At the HSE06 on r²SCAN+rVV10 geometries level, Ca+Zr co-substituted AlN in the zinc blende structure (cation site fractions: Ca 25%, Zr 25%) (stress-free, one quasi-random Al24Ca12Zr12N48 cell) (remark: not checked against measurements) shows a ΔE vs. wurtzite (B4) of 149.4 meV per formula unit.
According to LDA, layered hexagonal (held flat) ZnO with Cd on 16.7% of the cation sites (stress-free, one quasi-random Zn40Cd8O48 cell) (remark: not checked against measurements) has a ΔE vs. wurtzite (B4) of 117.6 meV per formula unit.
According to PBEsol, GaN in the flat-layer P6_3/mmc-type hexagonal structure (planarity imposed), 4.17% of cation sites occupied by Gd (stress-free, one quasi-random Ga46Gd2N48 cell) (remark: not checked against measurements) has a ΔE vs. wurtzite (B4) of 434.6 meV per formula unit.
According to r²SCAN+rVV10, layered hexagonal (held flat) GaN with Mg on 4.17% of the cation sites and Nb on 2.08% of the cation sites (stress-free, one quasi-random Ga45Mg2NbN48 cell) (remark: not checked against measurements) has a ΔE vs. wurtzite (B4) of 431.0 meV per formula unit.
According to LDA, Al0.75Sc0.25N in the flat-layer P6_3/mmc-type hexagonal structure (planarity imposed), 4.17% of cation sites occupied by B (stress-free, one quasi-random Al34Sc12B2N48 cell) (remark: not checked against measurements) has a ΔE vs. wurtzite (B4) of 90.2 meV per formula unit.
At the PBEsol level, zinc blende AlN doped with 41.7% Cr on the cation sites (stress-free, one quasi-random Al28Cr20N48 cell) (remark: not checked against measurements; an electronic state is unsure; a structure has almost no gap, so the k-mesh may be too coarse) shows a ΔE vs. wurtzite (B4) of -47.1 meV per formula unit.
According to HSE06 on r²SCAN+rVV10 geometries, AlN in the NaCl (B1) structure containing 25% calcium and 25% hafnium on the metal sites (stress-free, one quasi-random Al24Ca12Hf12N48 cell) (remark: the same calculation in r2SCAN+rVV10 missed its lab check) has a ΔE vs. wurtzite (B4) of 93.8 meV per formula unit.
According to r²SCAN, NaCl-type Al0.75Sc0.25N with La substituting 4.17% of the cations (stress-free, one quasi-random Al34Sc12La2N48 cell) (remark: the same calculation in r2SCAN+rVV10 missed its lab check) has a ΔE vs. wurtzite (B4) of 324.0 meV per formula unit.
According to r²SCAN+rVV10, zinc blende GaN with O on 12.5% of the anion sites and compensating vacancies on 4.17% of the cation sites (stress-free, Ga46N42O6 cell) (remark: not checked against measurements) has a ΔE vs. wurtzite (B4) of 22.5 meV per formula unit.
According to HSE06 on r²SCAN+rVV10 geometries, B3-type GaN:Ge with cation-site occupancies of 12.5% Ge and 4.17% compensating vacancies (stress-free, one quasi-random Ga40Ge6N48 cell) (remark: not checked against measurements) has a ΔE vs. wurtzite (B4) of 23.4 meV per formula unit.
At the PBEsol level, AlN in the NaCl (B1) structure containing 16.7% magnesium and 8.33% tantalum on the metal sites (stress-free, one quasi-random Al36Mg8Ta4N48 cell) (remark: the same calculation in r2SCAN+rVV10 missed its lab check) shows a ΔE vs. wurtzite (B4) of 105.7 meV per formula unit.
According to r²SCAN, GaN in the flat-layer P6_3/mmc-type hexagonal structure (planarity imposed), 12.5% of cation sites occupied by B (stress-free, one quasi-random Ga42B6N48 cell) (remark: not checked against measurements) has a ΔE vs. wurtzite (B4) of 404.4 meV per formula unit.
According to r²SCAN, AlN with dual cation substitution by Mg (4.17%) and Ta (2.08%) in the layered-hexagonal (h-BN-type) phase, layers held planar (stress-free, one quasi-random Al45Mg2TaN48 cell) (remark: not checked against measurements) has a ΔE vs. wurtzite (B4) of 194.8 meV per formula unit.
According to HSE06 on r²SCAN+rVV10 geometries, titanium-doped rocksalt GaN, dopant site fraction 12.5%, compensating cation-vacancy site fraction 4.17% (stress-free, one quasi-random Ga40Ti6N48 cell) (remark: the same calculation in r2SCAN+rVV10 missed its lab check) has a ΔE vs. wurtzite (B4) of 696.2 meV per formula unit.
According to HSE06 on r²SCAN+rVV10 geometries, layered hexagonal (held flat) AlN with B on 12.5% of the cation sites and Y on 12.5% of the cation sites (stress-free, one quasi-random Al36B6Y6N48 cell) (remark: not checked against measurements) has a ΔE vs. wurtzite (B4) of 276.0 meV per formula unit.
At the r²SCAN level, GaN in the NaCl (B1) structure containing 12.5% magnesium and 12.5% titanium on the metal sites (stress-free, one quasi-random Ga36Mg6Ti6N48 cell) (remark: the same calculation in r2SCAN+rVV10 missed its lab check) shows a ΔE vs. wurtzite (B4) of 584.4 meV per formula unit.
According to LDA, rock salt AlN with B on 8.33% of the cation sites (stress-free, one quasi-random Al44B4N48 cell) (remark: the same calculation in r2SCAN+rVV10 missed its lab check) has a ΔE vs. wurtzite (B4) of 293.3 meV per formula unit.
According to r²SCAN, AlN in the NaCl (B1) structure containing 4.17% zinc and 2.08% vanadium on the metal sites (stress-free, one quasi-random Al45Zn2VN48 cell) (remark: the same calculation in r2SCAN+rVV10 missed its lab check) has a ΔE vs. wurtzite (B4) of 356.5 meV per formula unit.
At the LDA level, layered hexagonal (held flat) GaN with Mg on 25% of the cation sites and Ti on 25% of the cation sites (stress-free, one quasi-random Ga24Mg12Ti12N48 cell) (remark: not checked against measurements) shows a ΔE vs. wurtzite (B4) of 123.3 meV per formula unit.
At the r²SCAN+rVV10 level, cation-anion co-doped bulk Al0.75Sc0.25N in the graphite-like hexagonal phase (sheets held planar, Zn replacing 2.08% of cations and O replacing 2.08% of anions) (stress-free, one quasi-random Al35Sc12ZnN47O cell) (remark: not checked against measurements) shows a ΔE vs. wurtzite (B4) of 122.1 meV per formula unit.
At the LDA level, Ga0.75Sc0.25N in the flat-layer P6_3/mmc-type hexagonal structure (planarity imposed), 16.7% of cation sites occupied by Lu (stress-free, one quasi-random Ga28Sc12Lu8N48 cell) (remark: not checked against measurements) shows a ΔE vs. wurtzite (B4) of 134.0 meV per formula unit.
At the PBEsol level, GaN in the flat-layer P6_3/mmc-type hexagonal structure (planarity imposed), 33.3% of cation sites occupied by In (stress-free, one quasi-random Ga32In16N48 cell) (remark: not checked against measurements) shows a ΔE vs. wurtzite (B4) of 405.5 meV per formula unit.
According to r²SCAN, layered hexagonal (held flat) GaN with Sc on 25% of the cation sites, with the dopants confined to every second basal plane (stress-free, Ga36Sc12N48 cell) (remark: not checked against measurements) has a ΔE vs. wurtzite (B4) of 295.6 meV per formula unit.
At the r²SCAN+rVV10 level, layered hexagonal (held flat) AlN with Lu on 4.17% of the cation sites (stress-free, one quasi-random Al46Lu2N48 cell) (remark: not checked against measurements) shows a ΔE vs. wurtzite (B4) of 212.1 meV per formula unit.
According to HSE06 on r²SCAN+rVV10 geometries, AlN in the flat-layer P6_3/mmc-type hexagonal structure (planarity imposed), 16.7% of cation sites occupied by Gd (stress-free, one quasi-random Al40Gd8N48 cell) (remark: not checked against measurements) has a ΔE vs. wurtzite (B4) of 260.8 meV per formula unit.
At the LDA level, zinc blende ZnO with uncompensated vacancies on 4.17% of the O sites (stress-free, Zn48O46 cell) (remark: not checked against measurements) shows a ΔE vs. wurtzite (B4) of 13.6 meV per formula unit.
According to PBEsol, NaCl-type AlN with Er substituting 25% of the cations (stress-free, one quasi-random Al36Er12N48 cell) (remark: the same calculation in r2SCAN+rVV10 missed its lab check) has a ΔE vs. wurtzite (B4) of 251.1 meV per formula unit.
At the r²SCAN+rVV10 level, zinc blende ZnO doped with 41.7% Mg on the cation sites (stress-free, one quasi-random Zn28Mg20O48 cell) (remark: not checked against measurements) shows a ΔE vs. wurtzite (B4) of 31.7 meV per formula unit.
According to LDA, Al0.75Sc0.25N with dual cation substitution by Ca (4.17%) and Zr (4.17%) in the layered-hexagonal (h-BN-type) phase, layers held planar (stress-free, one quasi-random Al32Sc12Zr2Ca2N48 cell) (remark: not checked against measurements) has a ΔE vs. wurtzite (B4) of 53.8 meV per formula unit.
At the r²SCAN+rVV10 level, zinc blende AlN doped with 33.3% Nd on the cation sites (stress-free, one quasi-random Al32Nd16N48 cell) (remark: not checked against measurements) shows a ΔE vs. wurtzite (B4) of 63.2 meV per formula unit.
At the r²SCAN+rVV10 level, layered hexagonal (held flat) Al0.75Sc0.25N with La on 12.5% of the cation sites (stress-free, one quasi-random Al30Sc12La6N48 cell) (remark: not checked against measurements) shows a ΔE vs. wurtzite (B4) of 162.7 meV per formula unit.
At the LDA level, GaN in the NaCl (B1) structure containing 4.17% calcium and 4.17% silicon on the metal sites (stress-free, one quasi-random Ga44Ca2Si2N48 cell) (remark: the same calculation in r2SCAN+rVV10 missed its lab check) shows a ΔE vs. wurtzite (B4) of 793.1 meV per formula unit.